First-principles data

Task: estimate the revPBE result for TlZr3 in Pm-3n (remark: doubtful: it includes the strain energy of another functional's geometry).
Answer: E_form -0.1 eV atom⁻¹

Q: What does HSE06@PBE give for AlGaAs2 in P3m1?
A: The calculated E_g (direct) is 1.311 eV.

Q: What does EAM (force field) give for TaW3 in Pm-3n?
A: The cell volume per atom is 17 Å3/atom.

Task: estimate the SevenNet-l3i5 (machine-learned potential) result for Ni6NbTa in Pmm2.
Answer: E_form -0.3 eV atom⁻¹

Task: estimate the DFT (PBEsol) result for a sheet of TiSnSe4 (+1% biaxial strain in its plane).
Answer: mean nearest-neighbour distance 2.590 angstrom, thickness excluding van der Waals radii 3.116 angstrom, min. Sn–1NN distance 2.693 angstrom and longest Sn–neighbour distance in the first coordination sphere 2.747 angstrom

Task: estimate the PET-MAD-S 1.6 (machine-learned potential) result for WMo3N4 in Fmm2.
Answer: cell volume per atom 10 Å3/atom

Task: estimate the DFT (PBE) result for W2MoO9 in P4/mmm.
Answer: E_form -2.1 eV atom⁻¹

Task: estimate the DFT (PBEsol) result for BiCo2CuO4 in C2/m (at a pressure of 5 GPa).
Answer: cell volume per atom 11 Å3/atom